Calculated properties

Within r²SCAN, the recoil ejection of I from the surface of Si(100)-(2×1):H surface (one H per dimer atom) after substitution of I for H at 6.8 sites/nm² (kick along the outward normal to the I atom, which has 1 I-Si bond to the surface and is outermost, 1.18 nm² cell at 0 K) (remark: Bader's method divides the host's own bonds unreliably) is found to have an average net atomic charge (Bader) per Si atom bonded to it before the recoil is applied of 0.45 e.